First-principles data

optB88-vdW//rev-vdW-DF2 gives Ru(CO)5 adsorbed on Al-terminated RuAl(100) with 14.9 × 10¹⁴ atoms/cm² of predeposited Al (1.61 nm² cell) (remark: the same calculation in rev-vdW-DF2 missed its lab check on clean surfaces; an adsorbed state may be short-lived; the layer is metastable) an Ead (negative = bound) of -2.60 eV and a change in adsorption energy relative to the clean surface (positive = weaker binding) of -0.44 eV.
r2SCAN+rVV10 gives GaEt3 adsorbed on bare θ-TaN(0001), ending in Ta (coverage 1.12 per nm², intact) (remark: this method missed its lab check; the surface is metastable, as it has a lower form; at best metastable, as a reacted form is lower in r2SCAN+rVV10) an energy of adsorption, negative when adsorption is favorable of -3.02 eV.
ωB97M-V//r2SCAN+rVV10 gives Ta(NMe2)5 adsorbed on α-cristobalite SiO2(101) with 4.9 F per nm² (coverage 0.61 per nm², intact) (remark: not checked against measurements) an energy of adsorption, negative when adsorption is favorable of -0.71 eV.
optB88-vdW//rev-vdW-DF2 predicts that AlH2Cl on Al/Cu-terminated η2-CuAl(001) (axis setting b < c < a) (remark: the same calculation in rev-vdW-DF2 missed its lab check) has an Ead (negative = bound) of -2.12 eV and a formation energy (reference species: Al(s), HCl(g), H2(g)) of -2.51 eV.
optB88-vdW//rev-vdW-DF2 predicts that CH3/Si-terminated NiSi2(111) with an Cl precoverage of 9.5 nm⁻² (1.15 nm² cell) (remark: the same calculation in rev-vdW-DF2 missed its lab check on clean surfaces; the surface itself rearranges; the layer rearranges into a higher form than its reference, and a lower one may exist) has an Ead (negative = bound) of -1.79 eV and a change in adsorption energy relative to the clean surface (positive = weaker binding) of 0.90 eV.
r2SCAN+rVV10 gives clean GaN(10-10) with adsorbed SiHCl3 (coverage 1.01 per nm², intact) (remark: not checked against measurements; at best metastable, as a reacted form is lower in r2SCAN+rVV10) an energy of adsorption, negative when adsorption is favorable of -0.74 eV.
optB88-vdW//rev-vdW-DF2 predicts that atomic I adsorbed on Co/Si-terminated CoSi(100) precovered with 0.6 iPr-dad per nm² (1.56 nm² cell, iPr-dad: 1,4-diisopropyl-1,4-diazabutadiene) (remark: the same calculation in rev-vdW-DF2 missed its lab check on clean surfaces) has an Ead (negative = bound) of -2.90 eV.
rev-vdW-DF2 predicts that SiH(CH3)3 adsorbed on CH3-precovered Mo(110) with 7.1 CH3 per nm² (1.12 nm² cell) (remark: this method missed its lab check on clean surfaces) has an Ead (negative = bound) of -0.34 eV.
RPBE-D3//r2SCAN+rVV10 predicts that GaMe3 adsorbed on Ge(111), with one H on each top Ge atom (coverage 0.80 per nm², intact) (remark: not checked against measurements) has an energy of adsorption, negative when adsorption is favorable of -0.39 eV.
r2SCAN+rVV10//rev-vdW-DF2 gives Ir(hfac)(CO)2 adsorbed on Ir(111) precovered with 4.3 C2H5 per nm² (1.61 nm² cell, hfac: hexafluoroacetylacetonate) (remark: the same calculation in rev-vdW-DF2 missed its lab check on clean surfaces) an Ead (negative = bound) of -2.46 eV and a change in adsorption energy relative to the clean surface (positive = weaker binding) of 1.15 eV.
optB88-vdW//rev-vdW-DF2 gives the cyclo[CH(CH3)CH2CH2CH2CH2] surface species on rhodium (100) (remark: the same calculation in rev-vdW-DF2 missed its lab check) an Ead (negative = bound) of -0.88 eV and a ΔEf [CH4(g)/H2(g) reference] of 3.14 eV.
RPBE//rev-vdW-DF2 predicts that Ni(dmap)2 adsorbed on Ni/Si-terminated NiSi(111) precovered with 3.9 I per nm² (1.54 nm² cell, dmap: 1-dimethylamino-2-propoxide) (remark: the same calculation in rev-vdW-DF2 missed its lab check on clean surfaces) has an Ead (negative = bound) of -1.04 eV.